First-principles data

CaCo2P2 (100) surface (space group No. 129), 3.8-Å-thick slab by BEEF-vdW → density of states within about 0.2 eV of the Fermi level 0.768 states/eV per atom, spin polarisation near the Fermi level -38.50 %, largest spin moment on one atom 1.038 μB
Cu2MgSc (space group No. 194) by MS-B86bl → density of states within about 0.2 eV of the Fermi level 0.693 states/eV per atom
CaLaPdAu (space group F-43m) by rMS-RPBEl → density of states within about 0.2 eV of the Fermi level 0.595 states/eV per atom, mean Fermi velocity 5.851 10⁵ m/s
Mo4TaW5 (110) surface (space group No. 123), 4.5-Å-thick slab by r2SCAN+rVV10+SOC (remark: doubtful) → density of states within about 0.2 eV of the Fermi level 1.050 states/eV per atom
Te6V2Zr (space group No. 12) by r²SCAN → density of states within about 0.2 eV of the Fermi level 0.534 states/eV per atom, spin polarisation near the Fermi level 49.02 %, largest spin moment on one atom 1.816 μB
AgAl7 (space group R-3m) by HSE → density of states within about 0.2 eV of the Fermi level 0.326 states/eV per atom
Mo8V (100) surface (space group No. 139), 9.3-Å-thick slab by AM05 → density of states within about 0.2 eV of the Fermi level 0.917 states/eV per atom
Co3Ru2 (100) surface (space group No. 12), 7.2-Å-thick slab by r2SCAN+rVV10 → density of states within about 0.2 eV of the Fermi level 0.892 states/eV per atom, spin polarisation near the Fermi level -3.17 %, largest spin moment on one atom 2.095 μB
Ge2LaRu2 (100) surface (space group No. 139), 4.3-Å-thick slab by HSE → density of states within about 0.2 eV of the Fermi level 0.782 states/eV per atom
Ni2VZn (110) surface (space group No. 123), 5.4-Å-thick slab by mBEEF → density of states within about 0.2 eV of the Fermi level 0.788 states/eV per atom
C3O2Ti6 (110) surface (space group No. 12), 4.3-Å-thick slab by AM05 → density of states within about 0.2 eV of the Fermi level 0.796 states/eV per atom
Bi4PdRh (101) surface (space group No. 123), 11.6-Å-thick slab by r²SCAN (remark: doubtful: the k-mesh, or the interpolation on it, may be too coarse) → density of states within about 0.2 eV of the Fermi level 0.467 states/eV per atom
TiIr2Ga (space group I4/mmm), (100) surface, 8.1 Å film by r2SCAN+SOC (remark: doubtful) → density of states within about 0.2 eV of the Fermi level 0.656 states/eV per atom
YRh2Zn4 (space group P42/mnm), (100) surface, 7.4 Å film by HSE (remark: doubtful) → density of states within about 0.2 eV of the Fermi level 0.302 states/eV per atom
Al2In3Ti3 (10-10) surface (space group No. 189), 19.2-Å-thick slab by MS0 → density of states within about 0.2 eV of the Fermi level 0.588 states/eV per atom
GaRhZn2 (0001) surface (space group No. 194), 11.9-Å-thick slab by LDA → density of states within about 0.2 eV of the Fermi level 0.490 states/eV per atom